Calculated properties

- ordered Cd0.5Hg0.5Te [#156], biaxially strained by +1% in the (0001) plane: DFT (LDA) (remark: without LO-TO splitting) maximum zone-center phonon frequency (no LO-TO splitting) 148 cm-1